The (103) surface plane of Sr2Ca2P2O (I4/mmm) (top layer a half layer of Sr2Ca, then P) was studied in r2SCAN, where its outward relaxation of surface Sr atoms relative to the slab center equals -0.44 Å and its outward relaxation of surface Ca atoms relative to the slab center equals -0.21 Å.
Within r2SCAN, the (110) surface plane of Ag2CdSiS4 (Pmn21) (top layer Cd, then S) is found to have an outward relaxation of surface Cd atoms relative to the slab center of -0.71 Å.
The (001) surface of ZrSi2 (Fddd) (ending in ZrSi2 over ZrSi2) was studied in r2SCAN, where its outward relaxation of surface Zr atoms relative to the slab center equals -0.03 Å and its outward relaxation of surface Si atoms relative to the slab center equals -0.11 Å.
The (100) surface plane of MgAgAs-type ErAuSn (top layer a half layer of Au, then ErSn) was studied in r2SCAN, where its outward relaxation of surface Au atoms relative to the slab center equals -0.52 Å.